[r2SCAN shifted to the HSE06 gap + SOC] Hf2CoIrBi2 [No. 6]: refractive index at 589 nm (at 28° from a) = 5.11, refractive index at 589 nm (along b) = 5.11, refractive index at 589 nm (at 38° from c) = 5.19
[r2SCAN shifted to the HSE06 gap] Cs2Ce(BO3)2 [No. 166]: refractive index at 589 nm (across c) = 1.91, refractive index at 589 nm (along c) = 1.75
[r2SCAN+rVV10 shifted to the HSE06 gap] P2Se7 [No. 2]: refractive index at 589 nm (at 24° from c) = 2.97, refractive index at 589 nm (at 28° from a) = 3.54, refractive index at 589 nm (at 8° from b) = 4.49
[r2SCAN+U shifted to the HSE06 gap] LiNbO3-type NiTiO3: refractive index at 589 nm (across c) = 2.39, refractive index at 589 nm (along c) = 2.26
[r2SCAN+U+rVV10 shifted to the HSE06 gap] Ti3SeBr7 [No. 143]: refractive index at 589 nm (across c) = 2.55, refractive index at 589 nm (along c) = 2.26
[r2SCAN+rVV10 shifted to the HSE06 gap] KTlPbS2 [No. 12]: refractive index at 589 nm (at 5° from c) = 3.03, refractive index at 589 nm (along b) = 3.18, refractive index at 589 nm (nearly perpendicular to the bc plane) = 3.18
[r2SCAN+rVV10 shifted to the HSE06 gap] TlRhO2 [P21/m]: refractive index at 589 nm (at 25° from c) = 3.39, refractive index at 589 nm (at 24° from a) = 3.80, refractive index at 589 nm (along b) = 4.24
[r2SCAN+rVV10 shifted to the HSE06 gap] Na4Dy3ScTe8 [No. 166]: refractive index at 589 nm (across c) = 3.22, refractive index at 589 nm (along c) = 2.80
[r2SCAN shifted to the HSE06 gap] Ag2TcO2F4 [No. 12]: refractive index at 589 nm (at 37° from c) = 2.03, refractive index at 589 nm (along b) = 2.43, refractive index at 589 nm (at 45° from a) = 4.59
[r2SCAN+U shifted to the HSE06 gap] Na4AlV3O8 [No. 12]: refractive index at 589 nm (nearly perpendicular to the ab plane) = 1.81, refractive index at 589 nm (at 8° from a) = 1.96, refractive index at 589 nm (along b) = 2.17
[r2SCAN+rVV10 shifted to the HSE06 gap] Rb2TlZnCl5 [No. 140]: refractive index at 589 nm (across c) = 1.78, refractive index at 589 nm (along c) = 1.81
[r2SCAN shifted to the HSE06 gap] BaMgSbF7 [P21/c]: refractive index at 589 nm (at 42° from c) = 1.59, refractive index at 589 nm (along b) = 1.60, refractive index at 589 nm (at 37° from a) = 1.60
[r2SCAN+rVV10 shifted to the HSE06 gap] C2H10CdCl4N2 [No. 14]: refractive index at 589 nm (at 34° from a) = 1.72, refractive index at 589 nm (along b) = 1.74, refractive index at 589 nm (at 32° from c) = 1.74
[r2SCAN+U shifted to the HSE06 gap] La2FeGeO6 [P-1]: refractive index at 589 nm (at 25° from c) = 2.12, refractive index at 589 nm (at 57° from b) = 2.15, refractive index at 589 nm (at 60° from b) = 2.17
[r2SCAN+rVV10 shifted to the HSE06 gap] RbPmMgBr6 [No. 163]: refractive index at 589 nm (across c) = 1.79, refractive index at 589 nm (along c) = 1.76
[r2SCAN shifted to the HSE06 gap] Mg2InPN4 [Pmn21]: refractive index at 589 nm (along a) = 2.21, refractive index at 589 nm (along b) = 2.10, refractive index at 589 nm (along c) = 2.16